First-principles data

[PBEsol] Ni2Ga2Al (P-3m1): density of states within about 0.2 eV of the Fermi energy = 0.267 states/eV per atom, direction-averaged Drude plasma frequency = 5.563 eV, ωp (basal plane) = 5.802 eV, Drude plasma energy ħω_p along the c axis = 5.050 eV, (ρλ)_avg over directions = 12.95 10⁻¹⁶ Ω m², in-plane ρ0 × λ (⊥ c) = 12.03 10⁻¹⁶ Ω m²
[r²SCAN+SOC] TaRh2 (Cmmm): density of states within about 0.2 eV of the Fermi energy = 0.446 states/eV per atom
[BEEF-vdW] Ti5Pd (P4/mmm): density of states within about 0.2 eV of the Fermi energy = 1.304 states/eV per atom
[rev-vdW-DF2] Mg2CdN2 (I4/mmm), in the Mg2ZnN2 lattice: density of states within about 0.2 eV of the Fermi energy = 0.156 states/eV per atom
[rev-vdW-DF2] SrNiSi (P4/nmm): density of states within about 0.2 eV of the Fermi energy = 0.625 states/eV per atom
[AM05] Pt2Cu5Ni (I4/mmm), +2% biaxial strain in the (100) plane (remark: doubtful: the average over energy may be far from the value at the Fermi level itself, and can even change the other way): density of states within about 0.2 eV of the Fermi energy = 0.756 states/eV per atom
[HSE06] NbPd4 (I4/m): density of states within about 0.2 eV of the Fermi energy = 0.523 states/eV per atom
[PBEsol] V2Fe (Fmmm): density of states within about 0.2 eV of the Fermi energy = 0.931 states/eV per atom, average vF = 3.664 10⁵ m/s, spin polarization P close to the Fermi level = 29.53 %, maximum site-projected spin moment = 1.331 Bohr magnetons
[HSE06] Pb3Be2S5 (R-3m): density of states within about 0.2 eV of the Fermi energy = 0.047 states/eV per atom
[revTPSS] Ag2CdVTe4 (I-42m): density of states within about 0.2 eV of the Fermi energy = 0.425 states/eV per atom, spin polarization P close to the Fermi level = 87.28 %, maximum site-projected spin moment = 1.373 Bohr magnetons
[WC] NbTi3Sb2P2 (P3m1): density of states within about 0.2 eV of the Fermi energy = 0.431 states/eV per atom
[MS2] SrMgZn2Al2 (P-3m1): density of states within about 0.2 eV of the Fermi energy = 0.399 states/eV per atom
[HSE06] NbPtAl2 (P4/mmm), -1.5% uniaxial strain along [001]: density of states within about 0.2 eV of the Fermi energy = 0.363 states/eV per atom, average vF = 5.392 10⁵ m/s
[HSE06] Zr2Cu2Ag2InAl (P-4m2) (remark: doubtful: the k-mesh, or the interpolation on it, may be too coarse): density of states within about 0.2 eV of the Fermi energy = 0.327 states/eV per atom
[optB88-vdW] Rh2NiAl3 (P4/mmm): density of states within about 0.2 eV of the Fermi energy = 0.432 states/eV per atom
[LDA+SOC] Ag3AsSe4 (P-43m): density of states within about 0.2 eV of the Fermi energy = 0.438 states/eV per atom
[WC] MgPtRhIn (F-43m): density of states within about 0.2 eV of the Fermi energy = 0.543 states/eV per atom, average vF = 4.690 10⁵ m/s
[PBEsol] Sc2AuIn (P4/mmm), at 2 gigapascals: density of states within about 0.2 eV of the Fermi energy = 0.786 states/eV per atom
[TM] RuPtAgAl (F-43m): density of states within about 0.2 eV of the Fermi energy = 0.928 states/eV per atom, average vF = 3.416 10⁵ m/s
[PBEsol] TiRuGe (P-62m): density of states within about 0.2 eV of the Fermi energy = 0.641 states/eV per atom, G_Hill = 83.45 GPa, VRH-averaged elastic modulus E = 220.2 GPa, C11 = 331.8 GPa, C12 = 150.3 GPa, C13 = 157.4 GPa
[r2SCAN] Sc3AlO (Cmmm): density of states within about 0.2 eV of the Fermi energy = 0.499 states/eV per atom
[r²SCAN+rVV10+SOC] SnReS4 (Cm): density of states within about 0.2 eV of the Fermi energy = 0.162 states/eV per atom
[HSE06] Ir2PtAl4 (R-3m): density of states within about 0.2 eV of the Fermi energy = 0.191 states/eV per atom
[HSE12s+SOC] AlAgCu2 (P4mm): density of states within about 0.2 eV of the Fermi energy = 0.214 states/eV per atom, average vF = 12.52 10⁵ m/s
[PBEsol] BaAuIn3 (I4mm): density of states within about 0.2 eV of the Fermi energy = 0.399 states/eV per atom
[WC] Ag2MnPbTe4 (I-42m): density of states within about 0.2 eV of the Fermi energy = 0.460 states/eV per atom, spin polarization P close to the Fermi level = 37.91 %, maximum site-projected spin moment = 3.963 Bohr magnetons
[HSE06] TaNb2W2Ti (Cmmm): density of states within about 0.2 eV of the Fermi energy = 0.831 states/eV per atom
[LDA] NbZr3 (Pmm2), on the lattice of HfZr3: density of states within about 0.2 eV of the Fermi energy = 1.548 states/eV per atom, average vF = 3.214 10⁵ m/s
[PBEsol] NiB (Cmcm), uniaxially strained by -4.5% along [010]: density of states within about 0.2 eV of the Fermi energy = 0.320 states/eV per atom, average vF = 4.269 10⁵ m/s, E(ε) − E(0) = 21.79 meV per atom, uniaxial tensile stress (negative in compression) = -20.55 GPa
[PBEsol+SOC] Ru2Si (Fm-3m): density of states within about 0.2 eV of the Fermi energy = 1.096 states/eV per atom
[LDA (VWN)] CaMgZnAl (F-43m), at 1.5 GPa: density of states within about 0.2 eV of the Fermi energy = 0.310 states/eV per atom, average vF = 9.110 10⁵ m/s
[vdW-DF2] IrIn2 (C2/m), under biaxial strain of +4.5% in the (001) plane: density of states within about 0.2 eV of the Fermi energy = 0.433 states/eV per atom, E(ε) − E(0) = 14.70 meV per atom, average in-plane normal stress (+ tensile, − compressive) = 2.175 GPa